Simulation summary

crystal  symmetry  theory  computed largest energy gap near the Fermi level [eV]  computed ε(lowest unoccupied) − ε(highest occupied) [eV]
Pb₅CdSe₃Te₃  P3m1  r²SCAN0  1.717  1.717